First-principles data

At the r2SCAN+rVV10 level, MgCdTe2 (I-42d) shows a calculated density of 4.79 g/cm³, an energy above the lowest-energy combination of other phases of 3 meV atom⁻¹ and an atomization energy per atom of 2.81 eV atom⁻¹.
According to r2SCAN+U, VMoO5 (P4/nmm) has a calculated density of 3.90 g/cm³ and an energy above the lowest-energy combination of other phases of 21 meV atom⁻¹.
According to PBE, CaSiBH (P3m1, trigonal) has a calculated density of 2.56 g/cm³, an energy above the lowest-energy combination of other phases of 123 meV atom⁻¹ and an atomization energy per atom of 4.05 eV atom⁻¹.
According to r²SCAN, Ba₂UZrO₆ (Fm-3m, cubic) has a calculated density of 7.16 g/cm³, an energy above the lowest-energy combination of other phases of 26 meV atom⁻¹ and an atomization energy per atom of 6.71 eV atom⁻¹.
At the r2SCAN+rVV10 level, hexagonal BaZrSe₃ (P6₃/mmc, hexagonal) shows a calculated density of 5.45 g/cm³, an energy above the lowest-energy combination of other phases of 76 meV atom⁻¹, an atomization energy per atom of 5.15 eV atom⁻¹ and an electronic density of states at the Fermi level N(EF) of 0.04 per eV per atom.
When SbF3 (Ama2) is measured, the density is 4.42 g/cm³ (single crystal, X-ray density, X-ray diffraction) and the cohesive energy is 352 kcal/mol (298 K). At the r²SCAN level, SbF₃ (Pnma, orthorhombic) shows a calculated density of 4.57 g/cm³, an energy above the lowest-energy combination of other phases of -79 meV atom⁻¹ and an atomization energy per atom of 3.77 eV atom⁻¹.
According to r2SCAN+U, Ni₃IrO₆ (R-3, rhombohedral) has a calculated density of 7.49 g/cm³ and an energy above the lowest-energy combination of other phases of 85 meV atom⁻¹.
At the r²SCAN level, ordered VSb₀.₅P₀.₅ (Cmcm, orthorhombic) shows a calculated density of 6.18 g/cm³, an energy above the lowest-energy combination of other phases of 169 meV atom⁻¹, an atomization energy per atom of 4.31 eV atom⁻¹ and an electronic density of states at the Fermi level N(EF) of 0.34 per eV per atom.
At the r²SCAN level, Na₄CdS₃ (Imm2, orthorhombic) shows a calculated density of 2.55 g/cm³, an energy above the lowest-energy combination of other phases of 23 meV atom⁻¹ and an atomization energy per atom of 2.94 eV atom⁻¹.
According to r2SCAN+rVV10, NiGeAs2O6 (R3) has a calculated density of 4.87 g/cm³, an energy above the lowest-energy combination of other phases of 60 meV atom⁻¹ and an atomization energy per atom of 4.65 eV atom⁻¹.
According to r2SCAN+rVV10, SnVO₃ (P4mm, tetragonal) has a calculated density of 5.50 g/cm³ and an atomization energy per atom of 5.53 eV atom⁻¹.
According to r²SCAN, ThMn₂GeC (Cmcm, orthorhombic) has a calculated density of 8.67 g/cm³, an atomization energy per atom of 5.28 eV atom⁻¹ and an electronic density of states at the Fermi level N(EF) of 0.089 per eV per atom.
In experiments on K2Ag2SnS4 (orthorhombic), the density is 3.954 g/cm³ (calculated from X-ray cell). According to r2SCAN+rVV10, K₂Ag₂SnS₄ (Fddd, orthorhombic) has a calculated density of 3.91 g/cm³, an energy above the lowest-energy combination of other phases of -3 meV atom⁻¹ and an atomization energy per atom of 3.45 eV atom⁻¹.
According to r2SCAN+rVV10, KTl2PdBr5 (P4/mmm) has a calculated density of 5.35 g/cm³, an energy above the lowest-energy combination of other phases of 47 meV atom⁻¹ and an atomization energy per atom of 2.91 eV atom⁻¹.
According to r2SCAN+rVV10, Tl₂CdBr₄ (P2₁, monoclinic) has a calculated density of 5.86 g/cm³, an energy above the lowest-energy combination of other phases of 54 meV atom⁻¹ and an atomization energy per atom of 2.67 eV atom⁻¹.
At the PBE level, KLiZrF₆ (P-31c, trigonal) shows a calculated density of 2.75 g/cm³, an energy above the lowest-energy combination of other phases of -5 meV atom⁻¹ and an atomization energy per atom of 5.16 eV atom⁻¹.
According to r²SCAN, Ba₂La₂Co₄O₁₁ (P4/mmm, tetragonal) has a calculated density of 6.70 g/cm³, an energy above the lowest-energy combination of other phases of 43 meV atom⁻¹, an atomization energy per atom of 5.55 eV atom⁻¹ and an electronic density of states at the Fermi level N(EF) of 0.30 per eV per atom.
According to r²SCAN, KNiCl₃ (R-3, rhombohedral) has a calculated density of 2.74 g/cm³ and an atomization energy per atom of 3.36 eV atom⁻¹.
According to r2SCAN+rVV10, TlAgHgTe2 (Pnma) has a calculated density of 8.60 g/cm³, an energy above the lowest-energy combination of other phases of 12 meV atom⁻¹ and an atomization energy per atom of 2.46 eV atom⁻¹.
According to r²SCAN, CaCrP (Pnma) has a calculated density of 3.57 g/cm³, an energy above the lowest-energy combination of other phases of 44 meV atom⁻¹ and an atomization energy per atom of 3.83 eV atom⁻¹.
According to r²SCAN, GeOS (R-3) has a calculated density of 3.27 g/cm³, an energy above the lowest-energy combination of other phases of 72 meV atom⁻¹ and an atomization energy per atom of 4.26 eV atom⁻¹.
According to r²SCAN, Sr₆Au₂N₃Cl (P-3m1, trigonal) has a calculated density of 5.79 g/cm³, an energy above the lowest-energy combination of other phases of 5 meV atom⁻¹ and an atomization energy per atom of 3.83 eV atom⁻¹.
At the r²SCAN level, LiBeN (I-4, tetragonal) shows a calculated density of 2.35 g/cm³, an energy above the lowest-energy combination of other phases of 132 meV atom⁻¹ and an atomization energy per atom of 4.25 eV atom⁻¹.
At the r²SCAN level, Li₂Mn₂Hg₁₃O₃ (P2/m, monoclinic) shows a calculated density of 10.99 g/cm³, an atomization energy per atom of 1.86 eV atom⁻¹ and an electronic density of states at the Fermi level N(EF) of 0.27 per eV per atom.
Experimentally, SrAl2 (orthorhombic, Imma) has a density of 3.12 g/cm³. At the r²SCAN level, MgCu2-type SrAl2 (Fd-3m) shows a calculated density of 3.34 g/cm³, an energy above the lowest-energy combination of other phases of 16 meV atom⁻¹, an atomization energy per atom of 3.28 eV atom⁻¹ and an electronic density of states at the Fermi level N(EF) of 0.44 per eV per atom.
According to PBE, LuIr₇ (Fm-3m, cubic) has a calculated density of 20.71 g/cm³, an energy above the lowest-energy combination of other phases of 52 meV atom⁻¹, an atomization energy per atom of 7.19 eV atom⁻¹ and an electronic density of states at the Fermi level N(EF) of 0.71 per eV per atom.
When SrF2 (Fm-3m) is measured, the density is 4.24 g/cm³ (fluorite) and the cohesive energy is 5.28 eV per atom (heats of formation). According to PBE, cubic SrF₂ (Fm-3m, cubic) has a calculated density of 4.15 g/cm³, an energy above the lowest-energy combination of other phases of -1366 meV atom⁻¹ and an atomization energy per atom of 5.24 eV atom⁻¹.
According to r2SCAN+rVV10, PbC₆ClF (P1, triclinic) has a calculated density of 4.36 g/cm³ and an energy above the lowest-energy combination of other phases of 70 meV atom⁻¹.
At the r2SCAN+rVV10 level, CsCl2 (I4/mmm) shows a calculated density of 3.04 g/cm³, an energy above the lowest-energy combination of other phases of 28 meV atom⁻¹ and an atomization energy per atom of 2.77 eV atom⁻¹.
At the r2SCAN+rVV10 level, Bi₂Ge₇Te₁₀ (R3m, rhombohedral) shows a calculated density of 6.75 g/cm³, an energy above the lowest-energy combination of other phases of 48 meV atom⁻¹ and an atomization energy per atom of 3.16 eV atom⁻¹.
In experiments on K2S2O7 (C2/c), the density is 2.512 g/cm³ (298 K). According to PBE, K₂S₂O₇ (P1, triclinic) has a calculated density of 2.17 g/cm³.
At the r2SCAN+U level, ScW₂O₆ (Pc, monoclinic) shows a calculated density of 8.03 g/cm³.